## In3ScAl2Sb6 in Pmm2, no. 25
r²SCAN results
bulk modulus: 47 GPa

## Hf2VAu in P4/mmm, no. 123
HSE12s results
bulk modulus: 141 GPa

## CdSc2SeTe3 in P1
PBEsol results
bulk modulus: 20 GPa

## Cs6OTe2 in Fm-3m, no. 225
SevenNet-l3i5 (machine-learned potential) results
bulk modulus: 14 GPa

## Sc3InAl2N6 in P-3m1, no. 164
PET-OMAD-S (machine-learned potential) results
bulk modulus: 217 GPa

## Hf3SeS2 in Cmcm
SOGGA11 results
bulk modulus: 144 GPa

## AgNaSn2Br6 in R3, no. 146
SevenNet-0 (machine-learned potential) results
bulk modulus: 6 GPa

## ScPt2Cu in I4/mmm
HSE06 results
bulk modulus: 174 GPa

## ordered Zr0.5Hf0.5N in P-6m2, no. 187
PBEsol results
bulk modulus: 275 GPa

## Al4N3P in P-43m, no. 215
PET-OMat-S (machine-learned potential) results
bulk modulus: 155 GPa

## Nb3Ni in Pm-3n, no. 223
r²SCAN results
bulk modulus: 192 GPa

## ordered Hg0.25Zn0.5Cd0.25S0.25Se0.75 in Cm, no. 8
PBEsol results
bulk modulus: 60 GPa

## Sc2PdAg in Fm-3m, no. 225
PET-OMAD-S (machine-learned potential) results
bulk modulus: 101 GPa

## RbLiGeF6 in P312
PBEsol results
bulk modulus: 28 GPa

## ordered In0.25Al0.75Te0.25Se0.75 in Cm, no. 8
rVV10 results
bulk modulus: 28 GPa

## TaRuP in F-43m, no. 216
PET-OMat-S (machine-learned potential) results
bulk modulus: 194 GPa